Simulation summary

crystal; case; theory; remark; result
bilayer of H-MoSTe (Te-Mo-S from the bottom) on MoSe2 with its upper layer shifted 5/12 of the cell's long diagonal from AbA AbA stacking; sites lettered from the bottom, anions in capitals, strained to a common lattice, AbA BcB is at 1/3; r2SCAN+rVV10; not checked against measurements; "energy difference ΔE with respect to the AbA BcB stacking order 6.54 meV per unit cell; interlayer gap Δz between the interfacial atomic planes 3.551 angstrom; change in electrostatic potential from the bottom vacuum to the top vacuum -1422.6 mV"
a bilayer of H-WSeTe (Se-W-Te from the bottom) on H-WSeTe (Te-W-Se from the bottom) in AbA AbA stacking; sites lettered from the bottom, anions in capitals; rev-vdW-DF2; "not checked against measurements; sensitive to the choice of valence shells"; "energy difference ΔE with respect to the AbA BcB stacking order 86.85 meV per unit cell; interlayer gap Δz between the interfacial atomic planes 3.771 angstrom"
bilayer of H-WSTe (S-W-Te from the bottom) with its upper layer shifted 7/12 of the cell's long diagonal from AbA AbA stacking; sites lettered from the bottom, anions in capitals, AbA BcB is at 1/3; r2SCAN+rVV10; "not checked against measurements; rough, as the gap is nearly or fully closed"; "energy difference ΔE with respect to the AbA BcB stacking order 19.63 meV per unit cell; interlayer gap Δz between the interfacial atomic planes 3.442 angstrom; change in electrostatic potential from the bottom vacuum to the top vacuum 2731.4 mV"